formula & system & functional & remark & ⁶⁷Zn quadrupolar coupling constant C_Q [MHz] \\
\hline
InGaZnO4 (amorphous, quench rate = 3 K/ps) & Zn atom (bonded to 4 O; 3.89 Å from the defect) at an O vacancy (charge 0; the missing O was bonded to 1 In and 2 Ga; nearest metals Ga at 1.5 Å, Ga at 1.7 Å, In at 2.4 Å, In at 3.2 Å and Ga at 3.6 Å) & LAK on r2SCAN geometries & such values missed their lab check; a learned potential made the glass & 22.6 \\